First-principles data

1. monoclinic gallia, point defect Cu_Ga, charge 0, spin 1, on the Ga site with 6 O at a mean 2.00 Å, about Cs symmetry, nucleus: Ga with 4 O at 1.83 to 1.87 Å, 3.28 Å from the atom with the most spin: HSE06 (remark: the isotropic part lacks core polarization) principal ⁶⁹Ga hyperfine value (smallest in size) -6.35 MHz, principal ⁶⁹Ga hyperfine value (middle in size) -7.36 MHz, principal ⁶⁹Ga hyperfine value (largest in size) -8.08 MHz
2. gallium(III) nitride, Fᵢ–P_N complex, charge 0, spin 1/2, about Cs symmetry, nucleus: Ga with 3 N at 1.94 Å and 1 P at 2.25 Å, 2.25 Å from the atom with the most spin, mean of 2 alike: HSE06 (remark: this charge is never the stable one; the isotropic part lacks core polarization) principal ⁶⁹Ga hyperfine value (smallest in size) -6.50 MHz, principal ⁶⁹Ga hyperfine value (middle in size) -14.4 MHz, principal ⁶⁹Ga hyperfine value (largest in size) -15.2 MHz
3. IGZO (P2/m, no. 10), point defect Oᵢ, Ga and Zn ordered in rows, charge +1, spin 1/2, about Cs symmetry, nucleus: Ga with 5 O at 1.87 to 2.04 Å, 2.04 Å from the atom with the most spin: HSE06 (remark: the state is in doubt; the isotropic part lacks core polarization) principal ⁶⁹Ga hyperfine value (smallest in size) -12.0 MHz, principal ⁶⁹Ga hyperfine value (middle in size) -12.3 MHz, principal ⁶⁹Ga hyperfine value (largest in size) -12.8 MHz